Simulation summary

We ran MS-PBEl on Ti$_{3}$ZrHfN$_{5}$ (space group R3m) (remark: doubtful: it includes the strain energy of another functional's geometry) and found that its heat of formation is -1.6 eV atom⁻¹.
We ran LDA on Ca3Au6Si5Ge (space group Fmm2) (remark: doubtful: it includes the strain energy of another functional's geometry) and found that its heat of formation is -0.6 eV atom⁻¹.
We ran r²SCAN on CuMgPI (space group Pmm2) and found that its heat of formation is -0.4 eV atom⁻¹.
We ran SevenNet-0 (machine-learned potential) on AlGa3S6 (space group Cm) and found that its heat of formation is -0.8 eV atom⁻¹.
When CdNiF4 (space group Cmmm) is calculated with r²SCAN, the heat of formation is -2.3 eV atom⁻¹.
We ran vdW-DF2 on Mo$_{3}$Hf$_{2}$Ge$_{4}$ (space group P2$_{1}$/c) (remark: doubtful: it includes the strain energy of another functional's geometry) and found that its heat of formation is 0.0 eV atom⁻¹.
When Ga$_{2}$Cu$_{3}$Sc (space group P6$_{3}$/mmc) is calculated with MACE-MPA-0 (machine-learned potential), the heat of formation is -0.3 eV atom⁻¹.
We ran r²SCAN on Cu2C3S3 (space group P-1) and found that its heat of formation is 0.0 eV atom⁻¹.